At the MACE-MPA-0+D3(BJ) (machine-learned potential) level, KAuO5 in Ibam (remark: doubtful: it relaxed to a cell whose proportions differ from the given one's by over 8%) shows a ΔHf of -0.35 eV atom⁻¹. At the GGA-PBEsol level, MoTaS2Se2 in P3m1 (remark: doubtful: it includes the strain energy of another functional's geometry) shows a ΔHf of -0.91 eV atom⁻¹. At the WC level, ordered Sn0.5Si0.5O2 in Cmmm shows a ΔHf of -2.11 eV atom⁻¹. At the GGA-PBE level, TiNbVN3 in C2/m shows a ΔHf of -1.22 eV atom⁻¹. According to GGA-PBE, NbVW2S4Se4 in P-6m2 (remark: doubtful: it includes the strain energy of another functional's geometry) has a ΔHf of -0.75 eV atom⁻¹. At the SevenNet-l3i5 (machine-learned potential) level, TaZrC2 in P4/nmm shows a ΔHf of -0.76 eV atom⁻¹. At the GGA-PBEsol level, Ba3Zr2TiO9 in P4/mmm shows a ΔHf of -3.36 eV atom⁻¹. According to PBEsol+D3(BJ), In2GaAlO6 in P-6m2 (remark: doubtful: it includes the strain energy of another functional's geometry) has a ΔHf of -2.11 eV atom⁻¹.